Calculated properties

| crystal | space group | case | method | remark | result |
|---|---|---|---|---|---|
| monoclinic zirconia | P21/c | Hf replacing Zr next to Ge replacing Zr (HfZr–GeZr), charge -1, spin 1/2, about C1 symmetry, nucleus: O with 3 Zr at 2.10 to 2.21 Å, 2.46 Å from the atom with the most spin | DD-PBE0 on HSE06 geometries | this charge is never the stable one | ¹⁷O isotropic hyperfine coupling constant -34.4 MHz; axial component of the ¹⁷O hyperfine tensor, (A∥ − A_iso)/2 -7.96 MHz; oxygen-17 quadrupole coupling constant (QCC) -0.79 MHz; atomic spin population (Voronoi partitioning) 0.060 electrons |
| α-alumina | R-3c | Zr replacing Al next to Ca replacing Al (ZrAl–CaAl), charge +1, spin 1/2, about C1 symmetry, nucleus: O with 4 Al at 1.87 to 2.19 Å and 1 O at 2.12 Å, with the most spin | HSE06 | - | ¹⁷O isotropic hyperfine coupling constant -59.6 MHz; axial component of the ¹⁷O hyperfine tensor, (A∥ − A_iso)/2 -81.0 MHz; oxygen-17 quadrupole coupling constant (QCC) -8.27 MHz; nuclear quadrupole coupling asymmetry η 0.38; atomic spin population (Voronoi partitioning) 0.490 electrons; s-projected spin magnetization within the atom's PAW sphere 0.011 electrons |